First-principles data

Task: estimate the transition-state theory on rev-vdW-DF2//r²SCAN+rVV10 result for MoF6 adsorbed on a full inhibitor layer of trimethoxy(propyl)silane (bound by Si(nPr)(OMe)3 → SiC5H13O2* + CH2O* + ½ H2; 2.0 per nm²) on Mo(110) (clean surface) (cell footprint 1.54 nm²) (remark: not checked against measurements; it binds more strongly between the inhibitors; the adsorbed precursor is ionized, so this holds only at about one per cell; with estimated vibrations).
Answer: Arrhenius E_des for intact molecular desorption at 400 °C 1.58 eV, log10 k_des (k_des in s⁻¹) for desorption of the intact molecule at 250 °C 0.1, log10 k_des (k_des in s⁻¹) for desorption of the intact molecule at 400 °C 3.5 and log10 k_des (k_des in s⁻¹) for desorption of the intact molecule at 550 °C 5.6

Q: What does optB88-vdW//r²SCAN+rVV10 give for MoO2Cl2 adsorbed on a full inhibitor layer of CF3C2H4SH (bound by CF3C2H4SH → C3H4SF3* + ½ H2; 5.6 per nm²) on bare TiN(100) surface (cell footprint 1.78 nm²) (remark: not checked against measurements; its electronic state is in doubt)?
A: The E_ads of the molecule (negative = bound) is -0.35 eV.

Task: estimate the transition-state theory on optB88-vdW//r²SCAN+rVV10 result for the reaction HfCl4 → HfCl3* + Cl* at a full inhibitor layer of CF3COOH (bound by CF3COOH → C2O2F3* + ½ H2; 6.1 per nm²), less one molecule per cell, on bare Cu(111) (1.48 nm² cell, gas at 10 Pa) (remark: not checked against measurements; from a constrained structure, not a true saddle; the inhibitors move aside, over an unknown barrier; the top may be a constrained point on the way into the layer; with estimated vibrations).
Answer: log10 of the forward rate constant from the adsorbed state (s⁻¹) at 250 °C 8.0, log10(k_rev/s⁻¹) at 250 °C 3.6 and log10 of the forward turnover frequency in s⁻¹ at 250 °C, neglecting the reverse reaction 2.2

Q: What does rev-vdW-DF2//r²SCAN+rVV10 give for the reaction [C4H9S]* + MoOCl4 → Cl* + [C4H9S]MoOCl3* at a full inhibitor layer of butanethiol (bound by BuSH → C4H9S* + ½ H2; 6.1 per nm²) on W(110) (clean surface) (cell footprint 1.48 nm²) (remark: not checked against measurements)?
A: The energy of the adsorbed products relative to the separated reactants is -0.13 eV and the energy of the separated products relative to the separated reactants is 1.98 eV.

Task: estimate the transition-state theory on rev-vdW-DF2//r²SCAN+rVV10 result for the reaction F* + HfCl4 → Cl* + HfFCl3 on amorphous HfO2 with 6.7 × 10¹⁴ F atoms/cm² (1.19 nm² slab cell, gas phase at 10 Pa) (remark: this method missed its lab check on sticking probabilities; includes a rearrangement of the surface; one patch of a glass that a learned potential made; the product can fall back, so it assumes a further step that takes 1 s; the saddle may be that of another motion; the slab has a lower form).
Answer: log10 of the net turnover frequency in s⁻¹ at 150 °C, neglecting competing reactions 2.1, log10 of the net turnover frequency in s⁻¹ at 250 °C, neglecting competing reactions 3.9, log10 of the net turnover frequency in s⁻¹ at 350 °C, neglecting competing reactions 3.8 and log10 of the net turnover frequency in s⁻¹ at 450 °C, neglecting competing reactions 3.7

Task: estimate the ωB97M-V//r²SCAN+rVV10 result for (1-ethyl-1,4-cyclohexadiene)(ethylbenzene)ruthenium adsorbed on clean, unfunctionalized surface of amorphous Al2O3 (cell footprint 1.11 nm²) (remark: not checked against measurements; crowded by its periodic images; includes a rearrangement of the surface; one patch of a glass that a learned potential made).
Answer: E_ads of the molecule (negative = bound) -2.10 eV

Task: estimate the RPBE//r²SCAN+rVV10 result for the reaction Hf(NMe2)4 → Hf(NMe2)3* + NMe2* (Hf(NMe2)4 = tetrakis(dimethylamido)hafnium) on Ir(111) (clean surface) (cell footprint 1.02 nm²) (remark: not checked against measurements).
Answer: energy of the adsorbed products relative to the separated reactants 0.19 eV

Task: estimate the transition-state theory on rev-vdW-DF2//r²SCAN+rVV10 result for bis(cyclopentadienyl)dimethylhafnium adsorbed on a full inhibitor layer of butanal (bound by butanal → C4H7O* + ½ H2; 3.8 per nm²), less one molecule per cell, on Ru(0001) (clean surface) (1.57 nm² slab cell, gas phase at 10 Pa) (remark: not checked against measurements; the inhibitors move aside, over an unknown barrier; with estimated vibrations).
Answer: log₁₀ of the equilibrium fractional surface coverage of the undissociated molecule at 250 °C, reactions excluded -7.3

Task: estimate the transition-state theory on ωB97M-V//r²SCAN+rVV10 result for bis(N,N'-diisopropylacetamidinato)cobalt adsorbed on methylated a-SiO2 slab modeling SiOCH, bearing 2.8 Si-CH3 groups and 1.4 OH groups per nm² (cell footprint 1.45 nm²) (remark: not checked against measurements; one patch of a glass that a learned potential made; the slab may have a lower form).
Answer: Arrhenius E_des for intact molecular desorption at 250 °C 1.08 eV, log10 k_des (k_des in s⁻¹) for desorption of the intact molecule at 150 °C 7.3, log10 k_des (k_des in s⁻¹) for desorption of the intact molecule at 250 °C 9.8, log10 k_des (k_des in s⁻¹) for desorption of the intact molecule at 350 °C 11.4 and log10 k_des (k_des in s⁻¹) for desorption of the intact molecule at 450 °C 12.6

Q: What does transition-state theory on ωB97M-V//r²SCAN+rVV10 give for Mo(CO)6 adsorbed on a full inhibitor layer of octylphosphonic acid (bound by OctPO3H2 + NH2* → PC8H18O3* + NH3; 4.3 per nm²), less one molecule per cell, on amorphous Si3N4 with 4.3 NH2 and 4.3 NH per nm² (1.16 nm² cell, gas at 10 Pa) (remark: not checked against measurements; one patch of a glass that a learned potential made; the reference layer relaxed to a lower form; the slab has a lower form; with estimated vibrations)?
A: The log₁₀ of the equilibrium fractional surface coverage of the undissociated molecule at 250 °C, reactions excluded is -8.2.

Q: What does transition-state theory on optB88-vdW//r²SCAN+rVV10 give for the reaction Si-H* + Hf(MeCp)2Me(OMe) → Si-Me* + HfH(MeCp)2(OMe) (Hf(MeCp)2Me(OMe) = methoxo(methyl)bis(methylcyclopentadienyl)hafnium) on Si(110), with one H on each top Si atom (1.25 nm² cell, gas at 10 Pa) (remark: r2SCAN+rVV10 missed its lab check on sticking probabilities; with estimated vibrations)?
A: The log10 of the net turnover frequency in s⁻¹ at 150 °C, neglecting competing reactions is -18.4, the log10 of the net turnover frequency in s⁻¹ at 250 °C, neglecting competing reactions is -15.4, the log10 of the net turnover frequency in s⁻¹ at 350 °C, neglecting competing reactions is -13.3 and the log10 of the net turnover frequency in s⁻¹ at 450 °C, neglecting competing reactions is -11.8.

Q: What does transition-state theory on rev-vdW-DF2//r²SCAN+rVV10 (no better than guessing on published processes) give for the initial uptake of Mo(C6H6)2 with no inhibitor on bare cubic TaN(100), distorted versus amorphous SiO2 with 4.1 OH per nm² (at 10 Pa precursor) (remark: this method missed its lab check on sticking probabilities; first steps on ideal surfaces, not a film's selectivity; one patch of a glass that a learned potential made; the limits are for a further step that takes 1 s or no time; the slab has a lower form; this approach missed its lab check on selectivity; uptake on SiO2 may be too low; uptake on TaN(100) is rough)?
A: The lower bound on log₁₀(r_TaN(100)/r_SiO2) at 150 °C is 4.5, the lower bound on log₁₀(r_TaN(100)/r_SiO2) at 250 °C is 4.5, the lower bound on log₁₀(r_TaN(100)/r_SiO2) at 350 °C is 4.4, the upper limit of the common logarithm of the ratio of the uptake rate on the (100) surface of TaN to that on SiO2 at 150 °C is 7.9, the upper limit of the common logarithm of the ratio of the uptake rate on the (100) surface of TaN to that on SiO2 at 250 °C is 9.8 and the upper limit of the common logarithm of the ratio of the uptake rate on the (100) surface of TaN to that on SiO2 at 350 °C is 11.1.